First-principles data

Task: estimate the r²SCAN result for a P-vacancy complex in alpha-Ge (at the measured lattice, charge -1, atom: Ge with 3 Ge at 2.50 to 2.51 Å, 2.0 Å from the defect) (remark: the ground state's spin is unsure).
Answer: Bader charge of Ge (ground state) 0.04 e and change in the Bader charge of Ge (from the perfect crystal) 0.04 e